DFT results

Crystal	Symmetry	System	Functional	Remark	Result
Si4Sn3Ge	#215	V_Si^× defect, 32-atom simulation cell, with respect to the elemental phases	PBEsol	-	defect formation energy 1.71 eV
ScTiN2	#156	S_N defect (site 1 of 6), 5.56% S substitution	PBEsol	doubtful: the k-mesh, or the interpolation on it, may be too coarse	density of states within about 0.4 eV of the Fermi level 0.277 states/eV per atom